{"formula": "reaction Ir(CH2CHCHCH2)Cp(g) + 18 H2O(g) → Ir(s) + 9 CO2(g) + 47/2 H2(g)", "xc": "r²SCAN+rVV10//rev-vdW-DF2", "remark": "this method missed its lab check, putting depositions too far uphill", "electronic energy of reaction [eV]": 8.27, "reaction Gibbs energy at 200 °C with all gaseous species at partial pressures of 1 bar [eV]": -2.55, "reaction Gibbs energy at 300 °C with all gaseous species at partial pressures of 1 bar [eV]": -3.96, "reaction Gibbs energy at 400 °C with all gaseous species at partial pressures of 1 bar [eV]": -5.43}
{"formula": "reaction Rh(acac)(cod)(g) + 1/18 (CH3)3CNH2(g) → Rh(s) + 25/18 CH3CCH(g) + CH2CO(g) + 3 C2H4(g) + 1/18 HCN(g) + CO(g)", "case": "acac: acetylacetonate, cod: 1,5-cyclooctadiene", "xc": "RPBE//rev-vdW-DF2", "remark": "this method missed its lab check, putting depositions too far uphill", "electronic energy of reaction [eV]": 5.17, "reaction Gibbs energy at 200 °C with all gaseous species at partial pressures of 1 bar [eV]": 0.00, "reaction Gibbs energy at 300 °C with all gaseous species at partial pressures of 1 bar [eV]": -0.96, "reaction Gibbs energy at 400 °C with all gaseous species at partial pressures of 1 bar [eV]": -1.91}
{"formula": "the reaction MoF5(g) + 5/4 CH3OH(g) → Mo(s) + 5/4 CO(g) + 5 HF(g)", "xc": "optB88-vdW//rev-vdW-DF2", "remark": "this method missed its lab check, putting depositions too far uphill", "electronic energy of reaction [eV]": 2.88, "reaction Gibbs energy at 200 °C with all gaseous species at partial pressures of 1 bar [eV]": 0.22, "reaction Gibbs energy at 300 °C with all gaseous species at partial pressures of 1 bar [eV]": -0.29, "reaction Gibbs energy at 400 °C with all gaseous species at partial pressures of 1 bar [eV]": -0.79}
{"formula": "reaction Ru(tmm)(CO)3(g) + H2(g) → Ru(s) + 2 C2H4(g) + 3 CO(g)", "case": "tmm: trimethylenemethane", "xc": "optB88-vdW//rev-vdW-DF2", "remark": "this method missed its lab check, putting depositions too far uphill", "electronic energy of reaction [eV]": 2.59, "reaction Gibbs energy at 200 °C with all gaseous species at partial pressures of 1 bar [eV]": 0.21, "reaction Gibbs energy at 300 °C with all gaseous species at partial pressures of 1 bar [eV]": -0.27, "reaction Gibbs energy at 400 °C with all gaseous species at partial pressures of 1 bar [eV]": -0.74}
{"formula": "reaction Co(CH2CHCH2)(CO)3(g) + 2 SiH3CH3(g) → CoSi2(s) + 3/2 C2H4(g) + C2H2(g) + 3 CO(g) + 9/2 H2(g)", "xc": "rev-vdW-DF2", "remark": "this method missed its lab check, putting depositions too far uphill", "electronic energy of reaction [eV]": 4.96, "reaction Gibbs energy at 200 °C with all gaseous species at partial pressures of 1 bar [eV]": 0.07, "reaction Gibbs energy at 300 °C with all gaseous species at partial pressures of 1 bar [eV]": -0.80, "reaction Gibbs energy at 400 °C with all gaseous species at partial pressures of 1 bar [eV]": -1.68}